DFT results

With r²SCAN+rVV10, we obtain for Pu2C3-type Y<sub>2</sub>C<sub>3</sub>(100) on a rock-salt MgO(100) substrate (remark: this method failed a lab check: work of separation) a work of separation W<sub>sep</sub> of 0.725 J/m2.
Calculations on P4132 Ta3Al2C(100) on P2/c InNbO4(010) with r²SCAN+rVV10 with HSE06 band edges (remark: this method failed a lab check: a barrier's change between two metals on one substrate) yield an n-type Schottky barrier of 0.804 eV and a p-type Schottky barrier of 4.06 eV.
With r²SCAN+rVV10 with HSE06 band edges, we obtain for C2/m Lu2Si2O7(110) on Fm-3m BaO(100) a valence band step from the substrate to the film of -1.11 eV and a conduction band step from the substrate to the film of 2.39 eV.
Calculations on tetragonal Ni<sub>2</sub>B(101)/hexagonal GaN(10-10) with r²SCAN+rVV10 with HSE06 band edges (remark: this method failed a lab check: a barrier's change between two metals on one substrate) yield an n-type Schottky barrier of 1.33 eV and a p-type Schottky barrier of 1.87 eV.
Calculations on the Dy/Ga<sub>2</sub>AsP(001) interface with r²SCAN with HSE06 band edges (remark: this method failed a lab check: a barrier's change between two contacts on one III–V crystal; this method failed a lab check: a barrier's change between two nitrides or other such compounds on Si or Ge; 4f levels left out) yield an n-type Schottky barrier of 0.811 eV and a p-type Schottky barrier of 0.996 eV.
With r²SCAN+rVV10, we obtain for cubic CsPbF<sub>3</sub>(110) on an orthorhombic Sb<sub>2</sub>Se<sub>3</sub>(100) substrate a work of separation W<sub>sep</sub> of 0.255 J/m2, a shortest interfacial contact distance of 2.48 angstrom and an interfacial dipole energy of -0.0971 eV.
Calculations on Fm-3m Au(110) on R3m Ga3PO7(11-20) with r²SCAN+rVV10 yield a shortest interfacial contact distance of 2.11 angstrom.
With r²SCAN+rVV10, we obtain for Ru(0001)/GeO<sub>2</sub>(110) (rutile type) (remark: this method failed a lab check: a work of adhesion's change between two substrates) a work of separation W<sub>sep</sub> of 1.69 J/m2, an interfacial work of adhesion (bounded above by 2γ of the metal) of 1.69 J/m2 and an angle of contact of 119 °.